Simulation summary

* Ca3Ga2O6 in I4/mmm: G0W0+BSE (remark: doubtful: the differences between the cells may be largely numerical noise or rounding) energy of the lowest bright exciton 3.400 eV, onset of strong absorption (10 per μm) 3.299 eV
* InWO₄ in No. 164: HSE06+BSE (remark: doubtful: the result may have an error that comes from the set-up or the analysis) energy of the lowest bright exciton 4.226 eV